Crystal & Method & Remark & log10[k∞(200 °C)/s⁻¹] & log10[k∞(300 °C)/s⁻¹] & log10[k∞(400 °C)/s⁻¹] \\
\hline
gas-phase reaction Ti(tBu)Cl3 → TiHCl3 + Me2C=CH2 & transition-state theory on ωB97M(2)//PBE0-D3(BJ) & not checked against measurements & -2.5 & 0.3 & 2.3 \\
the gas-phase reaction Zr(NMe2)3(O2CH) → ZrH(NMe2)3 + CO2 & transition-state theory on ωB97M(2)//PBE0-D3(BJ) & not checked against measurements; the saddle lies below the separated products & -7.0 & -3.5 & -0.9 \\
gas-phase reaction Bi(OEt)3 → Bi(OH)(OEt)2 + C2H4 & transition-state theory on ωB97M(2)//PBE0-D3(BJ) & not checked against measurements & -14.5 & -9.5 & -6.1 \\
gas-phase reaction InCl2(OtBu) → InCl2(OH) + Me2C=CH2 & transition-state theory on ωB97M(2)//PBE0-D3(BJ) & not checked against measurements & -11.6 & -7.1 & -3.9 \\
gas-phase reaction HfEt4 → HfHEt3 + C2H4 & transition-state theory on PBE0-D3(BJ) & not checked against measurements; the saddle lies below the separated products & -2.0 & 0.5 & 2.3 \\
gas-phase reaction Ti(NMe2)3(OiPr) → Ti(NMe2)3(OH) + propene & transition-state theory on ωB97M-V//PBE0-D3(BJ) & not checked against measurements & -16.0 & -10.8 & -7.2 \\
gas-phase reaction GeMe3(OiPr) → GeHMe3 + Me2CO & transition-state theory on CCSD(T)//PBE0-D3(BJ) & not checked against measurements & -15.7 & -10.7 & -7.2 \\
gas-phase reaction Mo(O)Et4 → Mo(O)HEt3 + C2H4 & transition-state theory on ωB97M(2)//ωB97M-V & not checked against measurements & 2.1 & 4.0 & 5.3 \\